DFT results

Q: What does r2SCAN+rVV10 give for an m-Hf0.5Zr0.5O2 (-111) slab in vacuum (P21/c, 5 cation layers) (alternating planes of hafnium and zirconium, uptake of 4 H2O per 44 Å² cell on each face) (remark: not checked against measurements)?
A: The energy relative to the bulk monoclinic (P21/c) phase and free H2O at 0 K is -109.1 meV per cation.